crystal	symmetry	functional	shear modulus [GPa]	Young's modulus [GPa]
Be<sub>3</sub>TeO<sub>6</sub>	R-3	r²SCAN	56	138
BaSbSe2F	Pmn21	r2SCAN+rVV10	9	26